crystal	space group	theory	remark	magnetization M [μB/atom]
γ-AlTi	P4/mmm, no. 123	r2SCAN	the magnetic order is undecided	0.00
B20 CoGe	P213	r2SCAN	the magnetic order is undecided	0.00
PuSe5Y4	Immm, no. 71	r2SCAN	-	0.00
HfZrC	Imma	r2SCAN	-	0.00
GeSc5Te4	R-3m, no. 166	r2SCAN+rVV10	-	0.00
B3 BeTe	-	r2SCAN	-	0.00
N2Ti5	C2/c, no. 15	r2SCAN	-	0.00
Ba8O24Sb4Zr3	Pm-3m, no. 221	r2SCAN	-	0.00
PSbTi2	P63/mmc, no. 194	r2SCAN	-	0.00
Nb2TaTe6	C2/m, no. 12	r2SCAN+rVV10	-	0.00
Al2CTa3	P4132, no. 213	r2SCAN	-	0.00
CsCl-type GaRh	-	r2SCAN	-	0.00
MgRu2Si	Cmcm	r2SCAN	-	0.00
Ge2Zr	Cmcm, no. 63	r2SCAN	-	0.00
Na	Im-3m, no. 229	r2SCAN	-	0.00
CIn2Pu6	Fm-3m, no. 225	r2SCAN	-	3.81
NbO6Ti2	P42/mnm, no. 136	r2SCAN	-	0.11
AlFeTc	I4mm, no. 107	r2SCAN	-	0.00
t-AlF3	-	r2SCAN	-	0.00
BaO3Pd	Pm-3m, no. 221	r2SCAN	-	0.11
AlAsSeZn	R3m, no. 160	r2SCAN	-	0.00
N5Ti4	I4/m, no. 87	r2SCAN	-	0.00
Ba2Ga3Ge	P3m1, no. 156	r2SCAN	-	0.00
monazite-type CaO4S	-	r2SCAN+rVV10	-	0.00